When the initial uptake of dicarbonyl(methylcyclopentadienyl)(nitrosyl)molybdenum after the inhibitor acetic acid (100 Pa; a full layer wherever it stays) on bare Mo(110) versus amorphous Si3N4 with 4.3 NH2 and 4.3 NH per nm² (precursor at 10 Pa) is calculated with transition-state theory on rev-vdW-DF2//r²SCAN+rVV10 (no better than guessing on published processes) (remark: this method missed its lab check on sticking probabilities; first steps on ideal surfaces, not a film's selectivity; one patch of a glass that a learned potential made; the slab has a lower form; this approach missed its lab check on selectivity; uptake on Si3N4 may be too high), the lg of the substrate-to-substrate uptake rate ratio, Mo(110) divided by Si₃N₄, T = 150 °C is 20.5.